DFT results

Within PET-OMat-S (machine-learned potential), B2CTe [I-42d, No. 122] is found to have an elastic constant C44 of 148.9 GPa, a Poisson's ratio (Hill average) of 0.191, a longitudinal speed of sound in a polycrystal of 7.591 km/s, a transverse speed of sound in a polycrystal of 4.690 km/s and an elastic Debye temperature of 680.6 K. InYSbAsO8 [I-4m2, No. 119] was studied in MACE-MPA-0 (machine-learned potential), where its elastic constant C44 equals 44.11 GPa, its Poisson's ratio (Hill average) equals 0.344, its longitudinal speed of sound in a polycrystal equals 6.040 km/s, its transverse speed of sound in a polycrystal equals 2.949 km/s and its elastic Debye temperature equals 410.7 K. Within PET-OMAD-S (machine-learned potential), MgTe [R3m] is found to have an elastic constant C44 of 9.64 GPa, a Poisson's ratio (Hill average) of 0.369, a longitudinal speed of sound in a polycrystal of 3.708 km/s, a transverse speed of sound in a polycrystal of 1.687 km/s and an elastic Debye temperature of 175.9 K. WZr5C3 [P3m1, No. 156] was studied in MACE-MPA-0 (machine-learned potential), where its elastic constant C44 equals 30.83 GPa, its Poisson's ratio (Hill average) equals 0.313, its longitudinal speed of sound in a polycrystal equals 4.926 km/s, its transverse speed of sound in a polycrystal equals 2.569 km/s and its elastic Debye temperature equals 338.3 K.